Simulation summary

Crystal	Space group	System	Theory	Remark	Result
hydroxylated anatase TiO2(001) slab with 4.7 terminally bound OH per nm² of surface	-	Zr atom (in Cl3Zr; bonded to 3 Cl, and to 2 O of the surface) of the adsorbed product of the step O-H* + ZrCl4 → O-ZrCl3* + HCl, adsorbate coverage of 0.78 per nm²	r2SCAN on r2SCAN+rVV10 geometries	the real surface's full reconstruction is left out; the product may have lower forms	Bader charge of Zr (ground state) 2.48 e; Bader charge of Zr (with the core hole, counting its charge) 2.45 e; adsorbate's gain of Bader electrons with the core hole (which overstates the charge transfer) 0.38
ZrSiO4 (zirconium(IV) silicate)	I4_1/amd	vacancy–Y complex (V_O–Y_Zr), charge +1, atom: Zr with 7 O at 2.07 to 2.40 Å, 2.4 Å from the defect	r2SCAN meta-GGA	-	Bader charge of Zr (ground state) 2.74 e; change in the Bader charge of Zr (from the perfect crystal) -0.01 e